Calculated properties

With r2SCAN, we obtain for rhombohedral BaZn2Ga [R-3m, #166] a volume-normalized absorption cross section of a small nanosphere in water (400–700 nm) of 16 μm²/μm³ and a volume-normalized absorption cross section of a small nanosphere in water (700–1350 nm) of 8.1 μm²/μm³.
With r²SCAN+rVV10, we obtain for triclinic C16H13NO2 [P-1, #2] a calculated energy band gap of 3.6 eV.
Calculations on tetragonal Sc5RuCu4 [P4/mmm, #123] with r2SCAN yield an elastic shear modulus of 47.1 GPa, an elastic modulus (E) of 123 GPa, a Poisson's ratio of 0.30, a theoretical density of 5.72 g/cc, a bulk modulus under hydrostatic loading of 104 GPa and a universal anisotropy of 0.05.
Calculations on tetragonal Rb2NbBr2Cl4 [I4/mmm, #139] with r²SCAN+rVV10 yield a net magnetic moment μ of 0.1 μ_B/atom.
Calculations on monoclinic CaMo3O(PO4)3 [P21/m, #11] with r²SCAN+U yield a depth of the opposite-spin VBM below the overall VBM of 0.37 eV and an opposite-spin conduction band edge above the CBM of 0.80 eV.
Calculations on cubic TiTaCo2 [Fm-3m, #225] with r2SCAN yield an E_form of -0.3 eV/atom.
With r2SCAN, we obtain for trigonal Gd2PuO6 [P-3m1, #164] a minimum plutonium–oxygen bond distance d_min of 1.94 Å and a minimum gadolinium–oxygen bond distance d_min of 2.31 Å.
Calculations on orthorhombic TiCoP [Pnma, #62] with r2SCAN yield a reflectance at 450 nm of 53 %, a reflectance at 550 nm of 50 %, a reflectance at 633 nm of 56 % and a reflectance at 650 nm of 56 %.